{"compound": "C7 Hf5 Zr2", "space_group": "#139", "system": "-2% biaxial strain in the (001) plane", "method": "DFT-PBEsol", "volume [Å³ per atom]": 12.0}
{"compound": "Al5 Cu1 W2", "space_group": "#123", "system": "+1.6% uniaxial strain along [100]", "method": "SevenNet-l3i5 (machine-learned potential)", "volume [Å³ per atom]": 14.7}